Computed values

Compound & Space group & Theory & Enthalpy of formation [eV per atom] \\
\hline
orthorhombic AgMgCa & Pnma, orthorhombic & r2SCAN meta-GGA & -0.3 \\